Computed values

According to r2SCAN, a Be(Si) center in Si (charge -1, C3v but nearly Td symmetry) has an average distance between the defect Be and its 3 neighbouring Si atoms in a supercell of 64 lattice sites of 2.213 angstrom and a total spin moment m_spin of 1 μ_B.